DFT results

hybrid DFT (HSE06) run on InPd₂Mg [P4/mmm, No. 123] finished: theoretical Eg = 0.00 eV